With DFT (LDA), we obtain for Al,Ga-codoped t-ZrO<sub>2</sub> (P42/nmc) with 3.12% Al and 3.12% Ga on the cation sublattice and 1.56% of O sites vacant for charge compensation (zero pressure, one Zr<sub>30</sub>AlGaO<sub>63</sub> SQS) (remark: not checked against measurements) a mean optical permittivity of 5.47. With harmonic transition-state theory on optB88-vdW//rev-vdW-DF2, we obtain for the reaction BC* → B* + C* on Si-terminated C54-TiSi2(111) (remark: the same calculation in rev-vdW-DF2 missed its lab check on barriers; the saddle has no imaginary mode on a rigid slab; the surface itself rearranges) a log10 of the forward rate constant in s⁻¹ (200 °C) of -4.3, a log10 of the forward rate constant in s⁻¹ (300 °C) of -1.3 and a log10 of the forward rate constant in s⁻¹ (400 °C) of 0.9. With HISS, we obtain for N on O's site in amorphous In-Ga-Zn oxide (In:Ga:Zn = 2:2:1) (at an O site originally bonded to Ga at 1.89 Å, In at 2.08 Å, In at 2.09 Å, Fermi level at the conduction band minimum, against ½N2 and ½O2) (remark: a learned potential made the glass; not checked against measurements, and a related check on crystals missed; one site in one model) a formation energy (charge +1) of 5.06 eV and a formation energy (charge -1) of 3.22 eV. With a mean-field microkinetic model on rev-vdW-DF2 (worse than guessing on published processes), we obtain for Rh-on-Rh(111) thermal ALD with Rh[MeC(NMe)2](CO)<sub>2</sub> and HCHO half-cycles (doses: 10 Pa for 2 s then 100 Pa for 10 s, with 5 s purges, Me-amd: N,N'-dimethylacetamidinate) (remark: this model missed its lab check; the model has no sink for the precursor's carbon, so any that stays limits growth; no growth of Rh, with solid C favoured; that may be false, as this functional puts deposition too far uphill) a net Rh growth per cycle (200 °C) of 0.017 atoms/nm². With r²SCAN ΔSCF on r²SCAN+rVV10 geometries, we obtain for a C atom (bonded to 3 H and Si; one of 3 alike) of intact adsorbed SiMe3(NMe2) on bare amorphous InGaZnO4 (coverage 0.86 per nm²) (remark: its lab check passed, but had no case like this; one small patch, and a learned potential made the glass) a core-level C 1s binding energy (from the vacuum level of the adsorbate-free surface, calibrated to one measured line) of 290.02 eV. Calculations on hexagonal Si<sub>3</sub>N<sub>4</sub> (space group P6<sub>3</sub>/m, no. 176) (β-Si<sub>3</sub>N<sub>4</sub> prototype, compression ∥ [2-1-10], all other σ<sub>ij</sub> = 0) with DFT-r2SCAN (remark: the structure may change to another form before the highest stress) yield a true compressive stress (at 25.5% compressive strain) of 54.8 GPa. With DFT-r2SCAN, we obtain for P<sub>O</sub> in A-type La<sub>2</sub>O<sub>3</sub> (2d position, mixed 4 La + 3 O coordination, mean bond length 2.60 Å) a distance from the P atom to its nearest neighbour, O (charge +5) of 1.59 Å, a displacement of the P atom from the lattice site (charge +5) of 0.78 Å, a distance from the P atom to its nearest neighbour, La (charge -1) of 2.65 Å and a displacement of the P atom from the lattice site (charge -1) of 0.40 Å. With B2GP-PLYP-D3(BJ)//ωB97X-D3(BJ), we obtain for the gas-phase dissociation ZnEt2(thf) → ZnEt(thf) + C2H5 (thf: tetrahydrofuran) (remark: not checked against measurements) a bond dissociation energy at 0 K of 2.86 eV. Calculations on F⁻ attack on B(OH)F–OSi(OH)<sub>3</sub> with B–O bond rupture in water (molecular model of borosilicate glass) (plus 3 explicit H2O, etchant conc. 1 M, proceeding associatively) with LC-ωPBE-D3(BJ)/SMD//B3LYP-D4 (remark: this method missed its lab check; rough, as its top isn't a saddle) yield a Gibbs energy barrier at 25 °C (largest rise from the reactants or any minimum reached first) of 98.7 kJ/mol and a log10 of the Eyring rate per bond in s⁻¹ (25 °C, 1 mol/L of etchant) of -4.5. Calculations on an O atom (bonded to 4 Zn; 3.73 Å from the defect) at an O vacancy (charge +2; the missing O was bonded to 4 Zn; nearest metals Zn at 1.7 Å, Zn at 2.1 Å, Zn at 2.9 Å, Zn at 2.9 Å and Zn at 3.0 Å) in amorphous In-Zn mixed oxide with a molar In-to-Zn ratio of 1:5 with DFT-r2SCAN (remark: such values missed their lab check; a learned potential made the glass) yield a quadrupole coupling C_Q of ¹⁷O of -1.73 MHz and a field-gradient asymmetry η of 0.61. Calculations on the reaction OH* + BuNH2 → C4H10N* + H2O (BuNH2 = butylamine) on amorphous Al2O3 with 7.2 OH per nm² (1.11 nm² cell, gas at 10 Pa) with transition-state theory on r²SCAN+rVV10 (remark: this method missed its lab check on sticking probabilities; one patch of a glass that a learned potential made; the slab has a lower form) yield a Arrhenius activation energy of the reaction from the adsorbed state (250 °C) of 1.55 eV, a log10 of the prefactor of the reaction from the adsorbed state in s⁻¹ (250 °C) of 12.9, a log10 of the rate constant of the reaction from the adsorbed state in s⁻¹ (250 °C) of -2.1, a log10 of the reverse rate constant in s⁻¹ (250 °C) of 10.1 and a log10 of the reaction probability per collision (250 °C) of -6.2. Calculations on the surface reaction CH<sub>3</sub>C(O)NCH<sub>2</sub>(ads) + O(ads) → CH<sub>3</sub>C(O)NCH(ads) + OH(ads) on Ni(111) with rev-vdW-DF2 (remark: this method missed its lab check) yield an activation barrier from the separately adsorbed reactants of 1.39 eV. Calculations on the bond-cleaving attack of HF, accompanied by HCl, on the Si–N bond of the Si3N4 cluster model SiF<sub>3</sub>-NHSiH<sub>3</sub> in water (microsolvated by 3 additional H2O, c(preassociated etchant) = 1 mol/L, associative path) with LC-ωPBE-D3(BJ)/SMD//B3LYP-D4 (remark: this method missed its lab check; in ωB97M-V/SMD it lies below a neighboring minimum, so is no barrier from that side) yield a Gibbs energy of the second transition state relative to the separated reactants (H transfer, 25 °C) of 15.3 kJ/mol. Calculations on gaseous MoO2Cl2(SMe2) (name: dichloro(dimethyl sulfide)dioxomolybdenum) with B2GP-PLYP-D3(BJ)//ωB97X-D3(BJ) (remark: not checked against measurements) yield a vertical ionization energy of 10.07 eV, an adiabatic ionization energy (the cation is rearranged) of 8.86 eV, a vertical electron affinity of 1.39 eV, an adiabatic electron affinity of 2.03 eV and an anion vertical detachment energy of 2.20 eV. With r²SCAN+rVV10, we obtain for the reaction MoCp2H2 → C10H11Mo* + H* (by C-H scission; MoCp2H2 = bis(cyclopentadienyl)dihydridomolybdenum) at a full inhibitor layer of bis(dimethylamino)dimethylsilane (bound by SiMe2(NMe2)2 → SiC4H12N* + C2H6N*; 1.3 per nm²) on bare W(110) (1.48 nm² cell) (remark: an unconfirmed saddle; other bonds change too; the inhibitors move aside, over an unknown barrier) a Bader charge of the reacting C atom at the transition state of -0.28 e and a Bader charge of the reacting H atom at the transition state of 0.01 e. With RPBE//r²SCAN+rVV10, we obtain for the reaction Cl* + H* → HCl(g) (recombinative desorption) at facing atoms of two dimer rows (Si-Cl and Si-H) on otherwise clean Si(001)-2×1 (2.36 nm² cell) (remark: not checked against measurements; a state with two lone dangling bonds may have a lower, spin-polarized form) a reaction energy (to the separated products) of 1.94 eV, a reaction energy (to the adsorbed products, before desorption) of 1.89 eV and a desorption energy of the gaseous product of 0.05 eV.